Simulation summary

Calculations on BAl2AsSb2 (space group No. 156) with MS2 yield a volume per atom of 23 Å^3/atom. Calculations on Ti2CO2 (space group No. 119) (under an applied pressure of 3 GPa) with PBEsol (remark: without LO-TO splitting) yield a highest phonon wavenumber at q = 0 (without LO–TO splitting) of 725 cm⁻¹. With SevenNet-0 (machine-learned potential), we obtain for PtNiGeSi (space group Pm) a Hill-averaged shear modulus GH of 29.28 GPa and a VRH Young's modulus of 82.08 GPa. With PET-OMAD-S (machine-learned potential), we obtain for ordered Ta0.5Nb0.5Si0.5Ge0.5 (space group No. 25) a Hill-averaged shear modulus GH of 55.24 GPa, a VRH Young's modulus of 149.3 GPa, an isotropic Poisson ratio (VRH) of 0.351, a longitudinal wave speed cL in a polycrystal of 5.003 km/s, a vt (polycrystal) of 2.394 km/s and a ΘD (elastic) of 317.2 K.